orthorhombic K$_{2}$ZnTe$_{2}$ (Ibam); r2SCAN+rVV10; phonon contribution to the Helmholtz free energy (T = 50 K): 18 meV/atom; phonon contribution to the Helmholtz free energy (T = 100 K): 10 meV/atom; phonon contribution to the Helmholtz free energy (T = 200 K): -19 meV/atom; phonon contribution to the Helmholtz free energy (T = 298 K): -61 meV/atom; phonon contribution to the Helmholtz free energy (T = 600 K): -232 meV/atom; phonon contribution to the Helmholtz free energy (T = 1000 K): -519 meV/atom
monoclinic Sr$_{2}$ZnSbN (P2$_{1}$/m); r2SCAN+rVV10; phonon contribution to the Helmholtz free energy (T = 50 K): 32 meV/atom; phonon contribution to the Helmholtz free energy (T = 100 K): 27 meV/atom; phonon contribution to the Helmholtz free energy (T = 200 K): 6 meV/atom; phonon contribution to the Helmholtz free energy (T = 298 K): -25 meV/atom; phonon contribution to the Helmholtz free energy (T = 600 K): -164 meV/atom; phonon contribution to the Helmholtz free energy (T = 1000 K): -408 meV/atom